DFT results

## rhombohedral Cd<sub>2</sub>Pb<sub>3</sub>S<sub>2</sub>Te<sub>3</sub> (R3m)
r2SCAN meta-GGA results
mean atomic volume: 37 Å3/atom